DFT results

4H-SiC crystal grown in hydrogen (10^−1 bar, 1350 °C, anion share 1) with Al incorporated at 10^18.9 cm⁻³ / HSE06 defect energies in mass action (remark: hydrogen from H2 or its compound with the anion, whichever gives it the lower chemical potential) / log10 p (cm^-3) 17.74 / log₁₀ of the charge carried by compensating defects in e per cm³ 14.41 / dopant supersaturation -0.0274 eV